When the neutral bismuth vacancy (V_Bi) in PtAuBi2 (R-3m, No. 166) (supercell size: 28 atoms) is calculated with DFT (r2SCAN), the mean outward shift of the defect site's first shell of neighbours is -0.839 Å and the largest shift of a host atom is 1.021 Å. We ran DFT (r2SCAN) on the neutral molybdenum vacancy (V_Mo) (5-fold site) in Ta3WMo2N4 (P4mm, No. 99) (supercell size: 40 atoms) and found that its mean outward shift of the defect site's first shell of neighbours is 0.050 Å and its largest shift of a host atom is 0.092 Å. We ran DFT (r2SCAN) on the neutral gallium vacancy (V_Ga) (site 2 of 3) in La2PtZn3Ga4 (P-4m2, No. 115) (supercell size: 40 atoms) and found that its mean outward shift of the defect site's first shell of neighbours is -0.063 Å and its largest shift of a host atom is 0.073 Å. When the neutral zirconium vacancy (V_Zr) (site 2 of 2) in ordered Zr1.5Ti1.5Au (Pmm2, No. 25) (supercell size: 32 atoms) is calculated with DFT (r2SCAN), the mean outward shift of the defect site's first shell of neighbours is -0.105 Å and the largest shift of a host atom is 1.277 Å. When neutral lithium on the titanium site (Li_Ti) (site 3 of 3) in LiTi3O6 (R3, No. 146) (supercell size: 40 atoms) is calculated with DFT (r2SCAN), the mean outward shift of the defect site's first shell of neighbours is 0.110 Å and the largest shift of a host atom is 0.214 Å. When the neutral oxygen vacancy (V_O) (site 2 of 3) in K2LiBO3 (C2, No. 5) (supercell size: 28 atoms) is calculated with DFT (r2SCAN), the mean outward shift of the defect site's first shell of neighbours is -0.006 Å and the largest shift of a host atom is 0.157 Å. When the neutral niobium vacancy (Vac_Nb) (site 2 of 2) in TaNb4VN6 (R3, No. 146) (supercell size: 48 atoms) is calculated with DFT (r2SCAN), the mean outward shift of the defect site's first shell of neighbours is 0.065 Å and the largest shift of a host atom is 0.074 Å. We ran DFT-PBEsol on neutral germanium on the ruthenium site (Ge_Ru) in CeRu2Ge2 (I4/mmm, No. 139) (supercell size: 25 atoms) and found that its mean outward shift of the defect site's first shell of neighbours is 0.125 Å and its largest shift of a host atom is 0.126 Å. When neutral nickel on the zinc site (Ni_Zn) in ZrNi2Zn3 (P6/mmm, No. 191) (supercell size: 36 atoms) is calculated with DFT (r2SCAN), the mean outward shift of the defect site's first shell of neighbours is -0.035 Å and the largest shift of a host atom is 0.065 Å. We ran DFT (r2SCAN) on neutral calcium on the copper site (Ca_Cu) in CaPt3Cu2 (P6/mmm, No. 191) (supercell size: 36 atoms) and found that its mean outward shift of the defect site's first shell of neighbours is 0.140 Å and its largest shift of a host atom is 0.251 Å. When the neutral tantalum vacancy (V_Ta) in TaS2H (R3m, No. 160) (supercell size: 28 atoms) is calculated with r2SCAN+D3(BJ), the mean outward shift of the defect site's first shell of neighbours is -0.127 Å and the largest shift of a host atom is 0.128 Å. We ran DFT (r2SCAN) on the neutral palladium vacancy (V_Pd) (8-fold site) in Ti3Pd4 (R-3, No. 148) (supercell size: 28 atoms) and found that its mean outward shift of the defect site's first shell of neighbours is -0.072 Å and its largest shift of a host atom is 0.105 Å. We ran DFT (r2SCAN) on a neutral Zr-on-Sc antisite (site 2 of 3) in Sc5ZrP6 (C2/m) (36-atom cell) and found that its mean outward shift of the defect site's first shell of neighbours is -0.001 Å and its largest shift of a host atom is 0.006 Å. We ran DFT (r2SCAN) on a neutral Mo vacancy (site 1 of 4) in MoO3 (P1) (32-atom cell) and found that its mean outward shift of the defect site's first shell of neighbours is -0.365 Å and its largest shift of a host atom is 1.725 Å. When neutral selenium on the tin site (Se_Sn) in Pb3SnSSe3 (P1, No. 1) (supercell size: 32 atoms) is calculated with hybrid DFT (HSE06), the mean outward shift of the defect site's first shell of neighbours is 0.062 Å and the largest shift of a host atom is 0.571 Å. When the neutral selenium vacancy (V_Se) (site 2 of 4) in TaNb2WSe8 (Imm2, No. 44) (supercell size: 24 atoms) is calculated with r2SCAN+D3(BJ), the mean outward shift of the defect site's first shell of neighbours is 0.201 Å and the largest shift of a host atom is 0.419 Å. When neutral antimony on the indium site (Sb_In) (site 1 of 2) in BiIn2Sb3Te9 (P1, No. 1) (supercell size: 30 atoms) is calculated with rVV10, the mean outward shift of the defect site's first shell of neighbours is 0.045 Å and the largest shift of a host atom is 0.080 Å. When the neutral niobium vacancy (V_Nb) in Ta2NbRh2Co7 (P4mm, No. 99) (supercell size: 48 atoms) is calculated with DFT (r2SCAN), the mean outward shift of the defect site's first shell of neighbours is -0.058 Å and the largest shift of a host atom is 0.127 Å. We ran DFT (r2SCAN) on the neutral lithium vacancy (V_Li) (site 2 of 2) in LiFeO3 (P1, No. 1) (supercell size: 30 atoms) (remark: not the ground state) and found that its mean outward shift of the defect site's first shell of neighbours is 0.029 Å and its largest shift of a host atom is 1.454 Å. When neutral sulfur on the selenium site (S_Se) (site 2 of 3) in Zn7SSe6 (Imm2, No. 44) (supercell size: 28 atoms) is calculated with DFT (r2SCAN), the mean outward shift of the defect site's first shell of neighbours is -0.087 Å and the largest shift of a host atom is 0.096 Å. When a neutral V-on-Cr antisite in V2MoCr (Fm-3m) (32-atom cell) is calculated with DFT (r2SCAN), the mean outward shift of the defect site's first shell of neighbours is 0.028 Å and the largest shift of a host atom is 0.028 Å. When neutral iridium on the lithium site (Ir_Li) in KLi6IrO6 (R-3m, No. 166) (supercell size: 28 atoms) is calculated with DFT (r2SCAN), the mean outward shift of the defect site's first shell of neighbours is 0.043 Å and the largest shift of a host atom is 0.355 Å. When neutral aluminum on the hafnium site (Al_Hf) (6-fold site) in Hf2Al2Si2C5 (R3m, No. 160) (supercell size: 44 atoms) is calculated with DFT (r2SCAN), the mean outward shift of the defect site's first shell of neighbours is -0.038 Å and the largest shift of a host atom is 0.051 Å. When neutral scandium on the antimony site (Sc_Sb) (site 3 of 3) in ScSb3Se6 (P1, No. 1) (supercell size: 30 atoms) is calculated with rVV10, the mean outward shift of the defect site's first shell of neighbours is -0.168 Å and the largest shift of a host atom is 0.222 Å.